DFT results

Task: estimate the r2SCAN result for the neutral boron vacancy (V_B) in Rh₇Ba₃B₂ (space group No. 12) (supercell of 36 atoms).
Answer: near-Fermi-level density of states (DOS, window half-width ≈ 0.4 eV) 0.844 states/eV per atom

Task: estimate the r2SCAN result for an antimony substitutional on phosphorus (Sb_P) (site 1 of 2) in sodium yttrium pyrophosphate (space group No. 4) (1/8 substitution).
Answer: substitutional energy 5.23 eV

Task: estimate the PBEsol result for Ni substituting for Ir (next to 10 Ir and 2 Mn) in MnIr8 (space group I4/mmm) (1 in 24) (remark: doubtful).
Answer: net magnetic moment of the simulation cell (spin only) 2.879 μ_B

Task: estimate the HSE06 result for a nitrogen substitutional on oxygen (N_O) in NbLaPO (space group No. 129) (1/8 substitution).
Answer: substitutional energy 4.73 eV

Task: estimate the LDA result for an arsenic substitutional on tellurium (As_Te) (site 1 of 6) in Mo₃TiS₂Te₆ (space group No. 156) (1/24 substitution).
Answer: near-Fermi-level density of states (DOS, window half-width ≈ 0.4 eV) 0.309 states/eV per atom

Q: What does HSE06 give for RuSeTe (space group No. 198)?
A: The a-axis lattice constant is 6.171 Å, the calculated density is 8.697 g/cc, the ⟨d_NN⟩ is 2.554 Å and the minimum nearest-neighbour distance is 2.531 Å.

Task: estimate the LDA result for SnCoMn₂ (space group No. 216) (remark: doubtful).
Answer: near-Fermi-level density of states (DOS, window half-width ≈ 0.2 eV) 1.091 states/eV per atom, average v_F 1.009 10⁵ m/s, DOS spin polarization near E_F 85.77 % and maximum site-projected spin moment 2.717 μ_B

Q: What does r²SCAN+rVV10 give for ZrNi2Si (space group P63/mmc)?
A: The formation energy per atom is -0.77 eV per atom.